ordered Zn0.5Hg0.5GeO3 (R3) was studied in DFT-r2SCAN, where its lowest Γ-point phonon frequency excluding acoustic modes (imaginary reported as negative) equals 102.4 cm-1.